Crystal, Space group, Method, Remark, Ge₂SiC–Sn₂SiC mixing energy (Pmn21 endmembers as reference) [meV per atom]
SnGeSiC, "Pmn2₁, No. 31", LAK, doubtful: it includes the strain energy of another functional's geometry, -32.80